Calculated properties

formula; symmetry; system; functional; remark; formation enthalpy [eV]
Sc2YInAl2N6; P1; neutral Sc vacancy (site 2 of 2), 36-atom cell, from the pure elements; PBE; -; 9.1
trigonal Al2PAs; P3m1, no. 156; neutral antisite phosphorus on the aluminum sublattice (site 3 of 6), 48-atom cell, from the pure elements; r²SCAN; -; 3.1
trigonal Co2AlPb2; P-3m1, no. 164; neutral vacant cobalt site, 30-atom cell, from the pure elements; LDA; -; 0.0
Ta2PdS6; C2/m; neutral S vacancy (site 2 of 3), 27-atom cell, from the pure elements; LDA; doubtful: it includes the strain energy of another functional's geometry; 3.1
tetragonal Nb2W3; I4/mmm, no. 139; neutral antisite tungsten on the niobium sublattice, 25-atom cell, W-rich; PET-OMAD-S (machine-learned potential); -; -0.1
tetragonal SnCSi14; P-42m, no. 111; neutral vacant silicon site (site 2 of 5), 32-atom cell, from the pure elements; PBEsol; -; 2.6
cubic LuH2; -; neutral vacant hydrogen site, 24-atom cell, H-rich; TPSS; doubtful: it includes the strain energy of another functional's geometry; 1.4
M'-YTaO4; -; neutral vacant tantalum site, 24-atom cell, from the pure elements; PBE; -; 17.0